## InGaZnO₄ (amorphous), In atom (with a share of the trapped electrons; neighbours O at 2.12, 2.18, 2.26 and 2.31 Å; nearest metal In at 2.84 Å; 2.08 Å from the defect) at an O vacancy (charge 0; the missing O was bonded to 2 In, 1 Ga and 1 Zn; nearest metals In at 2.0 Å, In at 2.1 Å, Ga at 2.4 Å, Zn at 2.4 Å and In at 3.2 Å)
r²SCAN ΔSCF results
remark: not checked against measurements; a learned potential made the glass
core-electron binding energy shift ΔCEBE of In 3d from the In mean in the defect-free film: -0.40 eV